Calculated properties

We ran DFT-r2SCAN on monoclinic CaRh₃As₂ [C2/m] and found that its bulk resistivity times mean free path along the axis where the product is largest is 94.7 ×10⁻¹⁶ Ω m². When tetragonal Sr₂Zn₄GaAl₃ [P4̄m2] is calculated with DFT-r2SCAN, the bulk resistivity times mean free path along the axis where the product is largest is 15.8 ×10⁻¹⁶ Ω m². When orthorhombic Hf₂Ir₂Al [Immm] is calculated with DFT-r2SCAN, the bulk resistivity times mean free path along the axis where the product is largest is 24.2 ×10⁻¹⁶ Ω m². When Ni2ZrSi [P63/mmc] is calculated with DFT-r2SCAN, the bulk resistivity times mean free path along the axis where the product is largest is 29.3 ×10⁻¹⁶ Ω m² and the transport spin polarization is 18 %. When monoclinic ZrRh₂Pt₈ [C2/m] is calculated with DFT-r2SCAN, the bulk resistivity times mean free path along the axis where the product is largest is 14.8 ×10⁻¹⁶ Ω m² and the transport spin polarization is -5 %. We ran DFT-r2SCAN on LaMnGa6 [P4/mmm] and found that its bulk resistivity times mean free path along the axis where the product is largest is 20.7 ×10⁻¹⁶ Ω m² and its transport spin polarization is 6 %. We ran DFT-r2SCAN on Ag6Ga2Sn [C2/c] and found that its bulk resistivity times mean free path along the axis where the product is largest is 21.6 ×10⁻¹⁶ Ω m². We ran DFT-r2SCAN on orthorhombic CaAuGa₃ [Cmcm] and found that its bulk resistivity times mean free path along the axis where the product is largest is 15.9 ×10⁻¹⁶ Ω m². When Ti5CoAs2 [I4/mcm] is calculated with DFT-r2SCAN, the bulk resistivity times mean free path along the axis where the product is largest is 25.6 ×10⁻¹⁶ Ω m² and the transport spin polarization is -6 %. We ran DFT-r2SCAN on S-phase MgCuAl₂ and found that its bulk resistivity times mean free path along the axis where the product is largest is 16.1 ×10⁻¹⁶ Ω m². When orthorhombic Sr₂Zn₂In [Cmmm] is calculated with DFT-r2SCAN, the bulk resistivity times mean free path along the axis where the product is largest is 45.0 ×10⁻¹⁶ Ω m². When orthorhombic Mg₂PtZn [Pmmn] is calculated with DFT-r2SCAN, the bulk resistivity times mean free path along the axis where the product is largest is 10.9 ×10⁻¹⁶ Ω m². When monoclinic Ca₂Pt₂Si [C2/c] is calculated with DFT-r2SCAN, the bulk resistivity times mean free path along the axis where the product is largest is 47.3 ×10⁻¹⁶ Ω m². When monoclinic Ba₆AgN₂ [C2/m] is calculated with r²SCAN+rVV10, the bulk resistivity times mean free path along the axis where the product is largest is 133 ×10⁻¹⁶ Ω m² and the transport spin polarization is -11 %. When monoclinic Ag₈ZnGa₂ [C2/m] is calculated with DFT-r2SCAN, the bulk resistivity times mean free path along the axis where the product is largest is 13.3 ×10⁻¹⁶ Ω m². We ran DFT-r2SCAN on orthorhombic Ba₄AgAu₃ [Pmm2] and found that its bulk resistivity times mean free path along the axis where the product is largest is 32.7 ×10⁻¹⁶ Ω m². We ran DFT-r2SCAN on orthorhombic Ti₅Ir₆In [Cmmm] and found that its bulk resistivity times mean free path along the axis where the product is largest is 24.9 ×10⁻¹⁶ Ω m². We ran r²SCAN+rVV10 on PbSn2As2 [R-3m] and found that its bulk resistivity times mean free path along the axis where the product is largest is 26.0 ×10⁻¹⁶ Ω m². We ran DFT-r2SCAN on orthorhombic La₃AgGa [Cmcm] and found that its bulk resistivity times mean free path along the axis where the product is largest is 48.2 ×10⁻¹⁶ Ω m² and its transport spin polarization is -7 %. When V4SiC2S [P-6m2] is calculated with DFT-r2SCAN, the bulk resistivity times mean free path along the axis where the product is largest is 15.4 ×10⁻¹⁶ Ω m². When orthorhombic NiPd₅Au₂ [Pbam] is calculated with DFT-r2SCAN, the bulk resistivity times mean free path along the axis where the product is largest is 17.6 ×10⁻¹⁶ Ω m² and the transport spin polarization is 36 %. When monoclinic Cu₄Ag₃Au₂ [C2/m] is calculated with DFT-r2SCAN, the bulk resistivity times mean free path along the axis where the product is largest is 10.2 ×10⁻¹⁶ Ω m². We ran r²SCAN+rVV10 on monoclinic Y₆AuTe₅ [C2/m] and found that its bulk resistivity times mean free path along the axis where the product is largest is 49.3 ×10⁻¹⁶ Ω m². We ran DFT-r2SCAN on tetragonal EuRuRhGe₂ [I4̄m2] and found that its bulk resistivity times mean free path along the axis where the product is largest is 20.2 ×10⁻¹⁶ Ω m² and its transport spin polarization is -20 %. We ran DFT-r2SCAN on rhombohedral Mg₃Pd₃Ga [R3̄m] and found that its bulk resistivity times mean free path along the axis where the product is largest is 12.3 ×10⁻¹⁶ Ω m². We ran DFT-r2SCAN on monoclinic Y₂Ag₃MgSe₆ [C2/m] and found that its bulk resistivity times mean free path along the axis where the product is largest is 168 ×10⁻¹⁶ Ω m². When orthorhombic Ti₅NbIn₆ [Immm] is calculated with DFT-r2SCAN, the bulk resistivity times mean free path along the axis where the product is largest is 61.3 ×10⁻¹⁶ Ω m². When orthorhombic Mg₂Pd₂Zn [Immm] is calculated with DFT-r2SCAN, the bulk resistivity times mean free path along the axis where the product is largest is 16.6 ×10⁻¹⁶ Ω m². We ran DFT-r2SCAN on La3IrAu2 [C2/m] and found that its bulk resistivity times mean free path along the axis where the product is largest is 23.6 ×10⁻¹⁶ Ω m². We ran DFT-r2SCAN on tetragonal TiSiS [P4/nmm] and found that its bulk resistivity times mean free path along the axis where the product is largest is 148 ×10⁻¹⁶ Ω m². We ran DFT-r2SCAN on orthorhombic HfAuSi [Cmcm] and found that its bulk resistivity times mean free path along the axis where the product is largest is 38.8 ×10⁻¹⁶ Ω m². We ran DFT-r2SCAN on tetragonal Co₃Pt₁₂Cu [P4/mmm] and found that its bulk resistivity times mean free path along the axis where the product is largest is 9.15 ×10⁻¹⁶ Ω m² and its transport spin polarization is 25 %.